DFT results

Formula & Symmetry & Method & Remark & Energy of mixing from SrCaO2 and BaSrO2 in the P4/mmm structure [meV/atom] \\
\hline
BaSr$_3$Ca$_2$O$_6$ & No. 12 & LDA & doubtful: the cell and its end members may not have kept one structure & 3.493 \\